Computed values

compound & system & functional & remark & total energy minus the energies of α-phase bulk (corundum, R-3c) and isolated H2O at 0 K [meV per cation] \\
\hline
free-standing α-Al2O3(11-20) slab (corundum, R-3c) with 6 cation layers & indexed on a 4.8 × 4.8 × 13.0 Å cell, with 1 H2O taken up on each face per 36 Å² cell & PBEsol on r²SCAN+rVV10 geometries & not checked against measurements & 213.8 \\